Computed values

Crystal, Space group, Case, Functional, Result
Te2Ti6Zn, P-62m, "(10-10) facet, 12.2 Å film", GGA-PBEsol, surface formation energy 1.5 J/m²
BaMnSe6SrTi, P3m1, -, GGA-PBEsol, formation energy -1.3 eV/atom